Simulation summary

Calculations on the ligand transfer F* + HCl → Cl* + HF, which hands Cl to a top Al atom (originally bonded to 5 F) on alpha-AlF3 (01-12), 5-fold coordinated site (1.92 nm² cell) with HSE06-D3(BJ)//r2SCAN+rVV10 (remark: not checked against measurements) yield an energy of the most strongly bound state found (relative to the separated reactants) of -1.19 eV.

Calculations on an ordered alloy with carbon at a site fraction x = 1/16 on the germanium sublattice of Ge in No. 227 (neutral Ge15C cell of symmetry F-43m, in tension along [111], other stresses relaxed) with r²SCAN yield a true tensile stress (at 1% tensile strain) of 1.46 GPa, a true tensile stress (at 2.5% tensile strain) of 3.57 GPa, a true tensile stress (at 5% tensile strain) of 6.80 GPa, a true tensile stress (at 7.5% tensile strain) of 9.45 GPa, a true tensile stress (at 10% tensile strain) of 11.0 GPa and a true tensile stress (at 12.5% tensile strain) of 11.5 GPa.

With r2SCAN+rVV10, we obtain for a free-standing (111) film of 6 cation layers cut from polar orthorhombic (Pca21) Hf0.5Zr0.5O2 (polar axis c, Hf and Zr in alternate planes, with 1 × (OH⁻ added on the positive face and H⁺ added on the negative face), doped with 2 La for Hf and 1 O vacancy per 45 Å² cell, dopants in the outermost cation layer at the polarization's negative face) (remark: not checked against measurements; sensitive to the arrangement of H; the k-mesh can miss a band edge) an ionisation energy (polarization's positive face) of 6.57 eV, an ionisation energy (polarization's negative face) of 5.34 eV, an electron affinity (polarization's positive face) of 2.48 eV, an electron affinity (polarization's negative face) of 1.25 eV and a computed band gap (counting any surface states) of 4.09 eV.

Calculations on the (Cu_i–Si_Hf) defect complex in monoclinic HfO2 (charge 0, spin 1/2, about C1 symmetry, nucleus: Cu with 5 O at 2.02 to 2.23 Å, 1 Si at 2.16 Å and 2 Hf at 2.71 to 2.81 Å, part of the defect and with the most spin) with HSE06 yield a net spin on the atom (in its Voronoi cell) of 0.385 electrons, a net s spin on the atom (in its PAW sphere) of 0.022 electrons, a net p spin on the atom (in its PAW sphere) of 0.027 electrons and a net d spin on the atom (in its PAW sphere) of 0.291 electrons.

Calculations on the reaction Si* + F* + NH3(g) → Si(NH2)* + HF(g) at a top Si atom (originally bonded to 3 N and 1 F) on β-Si3N4(0001) at a coverage of 6.0 F nm⁻² plus 6.0 NH nm⁻² (1.50 nm² cell) with RPBE//r2SCAN+rVV10 (remark: not checked against measurements) yield a reaction energy of the ligand's uptake of 1.00 eV.

With HISS, we obtain for interstitial H in cubic Sc2O3 in Ia-3 (net spin 0 μB at charge +1 and 1 μB at charge 0) (remark: one charge is never the lowest (negative U); one vibration describes it poorly; from an extrapolated curve; such values missed their lab check) a Huang Rhys factor (charge 0, from the geometry of charge +1) of 59.

Calculations on the band of the O-H stretch of hydrogen-bonded OH bonded to Si (one mode per cell) at the reacting site before the step Zn-O-H* + Hf(NMe2)4 → Zn-O-Hf(NMe2)3* + HNMe2 (earlier: ZnMe2 binds at O-H and loses Me as CH4, then H2O replaces the grafted group's Me with OH, releasing CH4) on SiO2(101) (α-cristobalite, 4.9 single silanols/nm²) (1.6 nm² cell) with rev-vdW-DF2 yield a mean length of the stretching bonds of 1.013 Å.

With ωB97M-V//ωB97X-D3(BJ), we obtain for the gas-phase silylation Pt(acac)2 + SiHCl3 = Pt(SiCl3)(acac) + Hacac (Hacac: acetylacetone (enol), acac: acetylacetonate) (remark: not checked against measurements; an atom bridges the metal and another atom in the product) a reaction enthalpy at 298 K of 42.6 kJ/mol, a Gibbs energy of reaction at 100 °C and 1 bar of 28.9 kJ/mol, a Gibbs energy of reaction at 200 °C and 1 bar of 25.5 kJ/mol, a Gibbs energy of reaction at 300 °C and 1 bar of 22.1 kJ/mol and a Gibbs energy of reaction at 400 °C and 1 bar of 18.8 kJ/mol.

Calculations on conversion of the ring species cyclo[C(CH2CH3)CH2CH2CH2CH]* to cyclo[C(CH2CH3)CH2CH2CHCH]* with release of H* onto Al/Ru-terminated RuAl(110) with harmonic transition-state theory on r2SCAN+rVV10//rev-vdW-DF2 (remark: the same calculation in rev-vdW-DF2 missed its lab check on barriers; the slab's lower magnetic state isn't used) yield a log10 of the forward rate constant in s⁻¹ (200 °C) of 11.0, a log10 of the forward rate constant in s⁻¹ (300 °C) of 11.4, a log10 of the forward rate constant in s⁻¹ (400 °C) of 11.7, a log10 of the backward rate constant in s⁻¹ (300 °C, per site at unit coverages) of 5.4 and a log10 of the reaction probability per collision from the gas (300 °C) of 0.0.

Calculations on the dissociation of adsorbed AlH(CH3)2 into adsorbed AlH(CH3) and CH3 on the Al/Sc-terminated Al3Sc(111) surface already bearing 8.6 CH3 per nm² (1.16 nm² cell) with rev-vdW-DF2 yield a Al-C distance in the transition state (breaking bond) of 2.80 Å, a magnitude of the transition state's imaginary frequency (rigid slab) of 52 cm-1 and a zero-point correction to the forward barrier of 0.07 eV.

Calculations on gaseous SbO2Br (name: bromodioxoantimony) with binary-encounter-Bethe (BEB) theory on Hartree-Fock orbitals with an ωB97M-V threshold (remark: not checked against measurements) yield a total electron-impact ionization cross section at 12 eV of 0.0571 Å².

With r2SCAN ΔSCF on r2SCAN+rVV10 geometries, we obtain for a C atom (in C12H33HfN4; bonded to 3 H and C; one of 4 alike) of reacted Hf(NEtMe)4 (turned into C12H33HfN4 (with H from the slab, on O)) on bixbyite-phase In2O3(111) after hydroxylation, with 3.4 OH/nm² in bridging positions (coverage 0.56 per nm²) (remark: its lab check passed, but had no case like this; other products may be lower) a core-level C 1s binding energy (from the vacuum level of the adsorbate-free surface, calibrated to one measured line) of 289.43 eV.

With r2SCAN on r2SCAN+rVV10 geometries, we obtain for an In atom (in C2H6In; bonded to 2 C, and to As of the surface) of the adsorbed product of the step InMe3 → InMe2* + Me* on bare InAs (110) substrate (coverage 0.64 per nm²) (remark: the product may have lower forms) a Bader charge of In (ground state) of 1.06 e, a Bader charge of In (with the core hole, counting its charge) of 1.26 e and an adsorbate's gain of Bader electrons with the core hole (which overstates the charge transfer) of 0.51.

With DD-r2SCAN, we obtain for the (Zr_Al–Ti_Al) defect complex in wurtzite AlN in No. 186 (in its lowest form at each charge) (remark: not checked against measurements) a lowest principal value of the elastic dipole (positive if it expands the crystal) (charge +1, Fermi level at the valence band top) of 13.9 eV, a middle principal value of the elastic dipole (positive if it expands the crystal) (charge +1, Fermi level at the valence band top) of 18.7 eV and a highest principal value of the elastic dipole (positive if it expands the crystal) (charge +1, Fermi level at the valence band top) of 20.5 eV.

Calculations on an O atom (bonded to 3 Ga at 1.86 to 1.89 Å) in amorphous In-Ga-Zn oxide (In:Ga:Zn = 1:2:1) (defect-free, quenched sample 5) with HSE06 on r2SCAN geometries (remark: such values missed their lab check; a learned potential made the glass) yield a quadrupole coupling C_Q of ¹⁷O of 5.87 MHz.

With rev-vdW-DF2, we obtain for the reaction Rh(CH2CHCH2)(CO)2* → Rh(CH2CHCH)(CO)2* + H* on Al/Rh-terminated RhAl(110) precovered with 15.8 Rh per nm² (1.01 nm² cell) (remark: this method missed its lab check on clean surfaces' barriers) an energy of the transition state relative to the gas-phase reactant of -3.49 eV and an energy of the transition state less that on the clean surface, both relative to the gas of -1.62 eV.